Simulation summary

| Compound | Symmetry | Functional | Remark | Formation energy [eV atom⁻¹] |
|---|---|---|---|---|
| MnAgIn2S4 | I-42m | r2SCAN | doubtful: it includes the strain energy of another functional's geometry | -0.62 |
| monoclinic Sb2Te2Se | Cm | PET-OMat-S+D3(BJ) (machine-learned potential) | - | -0.17 |
| AsTe2 | P-3m1 | r2SCAN | - | 0.10 |
| monoclinic MgMnBi2S4Cl2 | C2/m | r2SCAN+rVV10 | not the ground state; doubtful: it includes the strain energy of another functional's geometry | -1.16 |
| SnC | R-3m | LDA | - | 0.85 |
| rhombohedral Co3NiCu3 | R3m | MACE-MPA-0 (machine-learned potential) | - | 0.08 |
| monoclinic ZrNb2V3Ir2 | C2 | MS2 | doubtful: it includes the strain energy of another functional's geometry | -0.39 |
| monoclinic ZnCdS2 | Pm | SCAN+rVV10 | doubtful: it includes the strain energy of another functional's geometry | -0.86 |